DFT results

A surface Hf atom (bonded to 5 F and 2 O; 1.7 Å below the adsorbate-free surface's top heavy atom) beside reacted XeF2 (split into Xe (with no bond to the surface) and 2 × F (on Hf)) on amorphous HfO₂ surface with F at an areal density of 6.7 atoms/nm² (surface concentration Γ = 0.84 nm⁻²) was studied in r2SCAN on r2SCAN+rVV10 geometries (remark: one small patch, and a learned potential made the glass; the surface is metastable, as it has a lower form; other products may be lower), where its Bader charge of Hf (ground state) equals 2.77 e and its Bader charge of Hf (with the core hole, counting its charge) equals 2.98 e.